DFT results

| formula | space group | functional | stiffness coefficient c11 [GPa] | stiffness coefficient c12 [GPa] | stiffness coefficient c13 [GPa] | stiffness coefficient c33 [GPa] | stiffness coefficient c44 [GPa] | stiffness coefficient c66 [GPa] |
|---|---|---|---|---|---|---|---|---|
| Ag2LaZn2 | I4/mmm, tetragonal | DFT-r2SCAN | 90.1 | 60.5 | 70.6 | 92.4 | 28.2 | 16.7 |